First-principles data

## MnIn6Cl8 [R-3]
DFT-HSE06 results
computed energy band gap: 3.1 eV

## W5Mo [Cmmm]
DFT-r2SCAN results
orbital-resolved DOS at EF for W 5d (eV⁻¹ per W atom): 0.32
orbital-resolved DOS at EF for Mo 4d (eV⁻¹ per Mo atom): 0.40